Simulation summary

Within PET-OMat-S (machine-learned potential), V6Ga2C (P4/mmm, No. 123) is found to have a bulk modulus B0 of 176 GPa.
Within hybrid DFT (HSE06), Y4AsC2Se (P2/m, No. 10) is found to have a bulk modulus B0 of 102 GPa.
CuZnGa2 (Cmcm, No. 63) was studied in hybrid DFT (HSE06), where its bulk modulus B0 equals 77 GPa.
ScAu6Bi (P4/mmm) was studied in SevenNet-l3i5 (machine-learned potential) (remark: doubtful: it relaxed to a cell whose proportions differ from the given one's by over 8%), where its bulk modulus B0 equals 97 GPa.